Computed values

amorphous In-Ga oxide (In:Ga = 3:1), O atom (bonded to 2 In and 1 Ga; 3.76 Å from the defect) at an O vacancy (charge +2; the missing O was bonded to 3 In; nearest metals In at 2.3 Å, In at 2.5 Å, In at 2.6 Å, In at 2.6 Å and Ga at 3.5 Å) by LAK on r²SCAN geometries (remark: such values missed their lab check; a learned potential made the glass) -> quadrupole coupling C_Q of ¹⁷O -3.39 MHz
clean NiAl(110), surface Al atom (bonded to 6 Ni and 4 Al, and to O of the adsorbate; 0.1 Å above the adsorbate-free surface's top heavy atom; one of 2 alike) beside intact adsorbed HCHO, surface coverage 1.08 nm⁻² by r²SCAN+rVV10 -> shortest bond length Al-Ni 2.44 Å, longest bond length Al-Ni 2.75 Å, shortest bond length Al-Al 2.79 Å, longest bond length Al-Al 2.98 Å, bond length Al-O (to the adsorbate) 1.91 Å
gas-phase dissociation BCl2(SMe)⁻ → BCl(SMe) + Cl⁻ by ωB97M-V//ωB97X-D3(BJ) (remark: not checked against measurements) -> dissociation energy at 0 K 1.63 eV
adsorbed W cluster of size n = 5 on Al(111), most stable structure located, not reacted with the substrate by RPBE (remark: the same calculation in r2SCAN+rVV10 missed its lab check; rests on an intact structure that is metastable against reacting with the surface) -> binding energy per atom against isolated adatoms (positive if bound) 1.89 eV, energy to detach one atom as an isolated adatom 2.43 eV, energy per atom relative to the bulk metal 2.14 eV, binding energy per atom against free atoms (positive if bound) 5.51 eV
SiH2(NHtBu)2 adsorbed on amorphous SiO2 with 4.1 Si-CH3 per nm², coverage 0.69 per nm², intact by r²SCAN+rVV10 (remark: one small patch, and a learned potential made the glass) -> net Bader charge on the adsorbate 0.01 e, vacuum level shift on adsorption 0.19 eV
Mo (110), bare, reaction Mo(PhEt)2 → C16H19Mo* + H* (by C-H scission; Mo(PhEt)2 = bis(ethylbenzene)molybdenum) at a full inhibitor layer of pyridine (bound by pyridine → C5H4N* + ½ H2; 4.6 per nm²), 1.54 nm² periodic slab model by r²SCAN+rVV10 (remark: not checked against measurements; a structure isn't fully relaxed) -> transition-state energy (relative to the separated reactants) 1.24 eV, shift of the transition-state energy by the inhibitor (inhibited less uninhibited surface, each at its best site) 4.77 eV, reaction energy (from the separated reactants to the adsorbed products) 0.60 eV
surface reaction C5H4(C2H5)* + O* → cyclo[C(CH₂CH₃)CCHCHCH]* + OH* on the (101̄5) facet of Ru by harmonic transition-state theory on r²SCAN+rVV10//rev-vdW-DF2 (remark: the same calculation in rev-vdW-DF2 missed its lab check on barriers) -> log10 of the forward rate constant in s⁻¹ (200 °C, per site at unit coverages) -2.6, log10 of the forward rate constant in s⁻¹ (300 °C, per site at unit coverages) 0.1, log10 of the forward rate constant in s⁻¹ (400 °C, per site at unit coverages) 2.1, log10 of the backward rate constant in s⁻¹ (300 °C, per site at unit coverages) -0.5
decomposition of adsorbed BH₂N(C(CH₃)(NCH₃))(CH₃) to adsorbed BHN(C(CH₃)(NCH₃))(CH₃) and adsorbed H over Rh(111) by harmonic transition-state theory on optB88-vdW//rev-vdW-DF2 (remark: the same calculation in rev-vdW-DF2 missed its lab check on barriers) -> log10 of the forward rate constant in s⁻¹ (200 °C) 13.0, log10 of the forward rate constant in s⁻¹ (300 °C) 13.1, log10 of the forward rate constant in s⁻¹ (400 °C) 13.1, log10 of the backward rate constant in s⁻¹ (300 °C, per site at unit coverages) 12.1, log10 of the reaction probability per collision from the gas (300 °C) 0.0
gaseous Cu(CO)2⁻, anion of: dicarbonylcopper by ωB97M-V//ωB97X-D3(BJ) -> ground-state spin multiplicity 3
antipolar Pbca-Hf₀.₅Zr₀.₅O₂ with 18.8% of the host cations replaced by lutetium and 4.69% of the oxygen sites left vacant to compensate, zero external stress, random alloy modelled by one Hf₁₃Zr₁₃Lu₆O₆₁ SQS by HSE06 on r²SCAN+rVV10 geometries (remark: not checked against measurements; the polar phase is strongly distorted; a more distorted form of the stress-free antipolar phase is lower) -> energy relative to the polar Pca21 phase -11.8 meV per formula unit
non-crystalline In-Ga oxide of metal composition In:Ga = 2:1, O atom (bonded to 3 In; 3.03 Å from the defect) at an O vacancy (charge +2; the missing O was bonded to 1 In and 2 Ga; nearest metals Ga at 2.1 Å, In at 2.4 Å, Ga at 2.6 Å, In at 3.3 Å and In at 3.3 Å) by r2SCAN (remark: such values missed their lab check; a learned potential made the glass) -> quadrupole coupling C_Q of ¹⁷O 2.46 MHz, field-gradient asymmetry η 0.79
sulfur–silver neutral-atom pair in isolation, lowest-lying state found, rV(r)/(Z_1Z_2) in atomic units by scalar-relativistic r²SCAN (remark: not checked against measurements) -> screening function (0.25 Å apart) 0.186, screening function (0.3 Å apart) 0.148, screening function (0.35 Å apart) 0.120, screening function (0.4 Å apart) 0.0959, screening function (0.45 Å apart) 0.0774, screening function (0.5 Å apart) 0.0633